DFT results

HfPtPd2 (I4/mmm, No. 139) by MACE-MPA-0 (machine-learned potential) -> bulk modulus B_0 182 GPa
BiGaO2S (P4mm, No. 99) by LDA -> bulk modulus B_0 113 GPa